First-principles data

When Ag1 In1 Mg2 Te4 in I-42m, no. 121 is calculated with r2SCAN+rVV10, the net magnetic moment μ is 0.00 Bohr magnetons per atom.
We ran DFT-r2SCAN on LiZn2GaO4 in I-42m and found that its net magnetic moment μ is 0.00 Bohr magnetons per atom.
We ran DFT-r2SCAN on Sb2 Si1 Ti5 in I4/mcm, no. 140 and found that its net magnetic moment μ is 0.00 Bohr magnetons per atom.
We ran HSEsol on tungsten trioxide in Pcc2, no. 27 and found that its net magnetic moment μ is 0.00 Bohr magnetons per atom.
We ran DFT-HSE06 on In4 Na16 Si1 Te12 in I23, no. 197 and found that its net magnetic moment μ is 0.00 Bohr magnetons per atom.
When Cu6 O5 Rb4 in P63/m, no. 176 is calculated with r2SCAN+U, the net magnetic moment μ is 0.00 Bohr magnetons per atom.
We ran DFT-r2SCAN on Co2 Fe3 Se13 in C2/c, no. 15 and found that its net magnetic moment μ is 0.05 Bohr magnetons per atom.
When B1 C4 Sc4 in I4/mmm, no. 139 is calculated with DFT-r2SCAN, the net magnetic moment μ is 0.00 Bohr magnetons per atom.